{"formula": "pristine rhodium (111) substrate", "case": "surface Rh atom (bonded to H and 9 Rh; level with the adsorbate-free surface's top heavy atom) beside the adsorbed product of the step SiH2Cl* → SiH2* + Cl* (earlier: SiH2Cl2 dissociates at its bond to Cl), coverage 1.01 per nm²", "xc": "r2SCAN+rVV10", "remark": "the product may have lower forms", "bond distance R(Rh–H) [Å]": 1.88, "length of the shortest rhodium–rhodium bond [Å]": 2.65, "largest bonded Rh–Rh distance [Å]": 2.73}